compound	symmetry	system	theory	result
monoclinic C$_{8}$H$_{10}$FN$_{3}$O$_{5}$	P2$_{1}$, #4	-	r2SCAN+rVV10	electrons per atom (filled shells, C 2p) 2.4; band centre from the valence band top (filled shells, C 2p) -5.51 eV; electrons per atom (filled shells, H 1s) 0.6; band centre from the valence band top (filled shells, H 1s) -5.47 eV; electrons per atom (filled shells, O 2p) 4.7; band centre from the valence band top (filled shells, O 2p) -3.20 eV
Ba2In3Bi2	C2/m	-	r2SCAN+rVV10	states at the Fermi level per eV per atom of its element (Ba 5d) 0.28; states at the Fermi level per eV per atom of its element (In 5s) 0.087; states at the Fermi level per eV per atom of its element (In 5p) 0.24; states at the Fermi level per eV per atom of its element (Bi 6s) 0.046; states at the Fermi level per eV per atom of its element (Bi 6p) 0.39
orthorhombic Ra(OH)$_{2}$·3H$_{2}$O	Pnma, #62	-	r2SCAN+rVV10	electrons per atom (filled shells, O 2p) 5.1; band centre from the valence band top (filled shells, O 2p) -2.53 eV; electrons per atom (filled shells, H 1s) 0.4; band centre from the valence band top (filled shells, H 1s) -5.79 eV
triclinic Mg$_{2}$VWO$_{6}$	P1, #1	-	r2SCAN+U	field gradient Vzz (V) -6.27 ×10²¹ V/m²; field gradient's asymmetry (V) 0.17; quadrupole coupling size (V) 7.89 MHz; highest NQR line (V) 1.69 MHz; field gradient Vzz (W) 8.88 ×10²¹ V/m²; field gradient's asymmetry (W) 0.69
orthorhombic cobalt disulfide (CoS$_{2}$)	Pnnm, #58	-	r2SCAN meta-GGA	unscreened plasma energy of free electrons 3.28 eV; least unscreened plasma energy over polarisations 3.03 eV; lowest plasmon 21.94 eV; sunlight absorbed by an opaque piece 61 %; daylight through a 10 nm film 38 %; width of hyperbolic range 0.00 eV
orthorhombic Pd$_{2}$Pt$_{2}$Cu	Immm, #71	-	r2SCAN meta-GGA	absorption of a small sphere in water (400 to 700 nm) 14 μm²/μm³; absorption of a small sphere in water (700 to 1350 nm) 2.5 μm²/μm³
cubic cesium hexachloroselenate (Cs$_{2}$SeCl$_{6}$)	Fm$\bar{3}$m, #225	-	r2SCAN+rVV10	mean Bader charge (Cs) 0.88 e; mean Bader charge (Se) 1.27 e; mean Bader charge (Cl) -0.50 e
triclinic C$_{10}$H$_{10}$F$_{6}$O	P$\bar{1}$, #2	-	r2SCAN+rVV10 shifted to the HSE06 gap	refractive index at 589 nm (at 11° from c) 1.52; refractive index at 589 nm (at 30° from b) 1.58; refractive index at 589 nm (at 41° from a) 1.64
triclinic BaSnVF$_{6}$	P1, #1	-	r2SCAN+U	site moments (V) 2.21 μB
cubic CaPd$_{4}$Bi$_{12}$	Im$\bar{3}$, #204	-	r2SCAN+rVV10	volume 28.4 Å³/atom
monoclinic rubidium ozonide (RbO$_{3}$)	P2$_{1}$, #4	-	r2SCAN meta-GGA	gap slope with pressure -40.5 meV/GPa; theoretical gap slope with log volume 0.71 eV; theoretical least direct gap slope with log volume 0.32 eV; log moment slope with log volume 0.07; hydrostatic bulk modulus 17.5 GPa
tetragonal BeCdSn$_{2}$As$_{4}$	I$\bar{4}$2m, #121	tin-119 Mössbauer spectra	r2SCAN+rVV10	isomer shift against CaSnO3 or SnO2 (Sn) 1.81 mm/s; quadrupole splitting (Sn) 0.03 mm/s; field gradient Vzz (Sn) -0.39 ×10²¹ V/m²; field gradient's asymmetry (Sn) 0.00